Calculated properties

compound; system; theory; remark; transition level above valence band of InP (+3/+1) [eV]
In on P's site near the interface of Al2O3 on In-terminated InP(001); 4.7 Å into the InP from interface 2, the lower cation-terminated (001) face of InP against Al2O3, at a site bonded to 4 In; r²SCAN; "one site in one model; a metastable level in HSE06; includes a wider rearrangement of the stack; not converged with the cell's size; the same calculation in HSE06 missed its lab check"; 0.18